Computed values

According to PBEsol on HSE06 geometries, the zirconium–zinc complex (Zr_{Al}–Zn_{Al}) in AlN (charge -1, spin 1/2, about Cs symmetry, nucleus: Al with 4 N at 1.87 to 1.88 Å, 2.95 Å from the atom with the most spin, mean of 2 alike) (remark: the isotropic part lacks core polarization) has an isotropic ²⁷Al hyperfine coupling a of 16.9 MHz and an axial ²⁷Al hyperfine coupling b (A∥ = a + 2b) of 0.72 MHz. According to PBEsol on HSE06 geometries, a chromium-for-aluminum substitution in corundum (Al2O3) (charge -1, spin 2, about C1 symmetry, nucleus: Al with 6 O at 1.86 to 1.99 Å, 3.46 Å from the atom with the most spin) (remark: the isotropic part lacks core polarization) has an isotropic ²⁷Al hyperfine coupling a of 3.94 MHz and an axial ²⁷Al hyperfine coupling b (A∥ = a + 2b) of 0.61 MHz.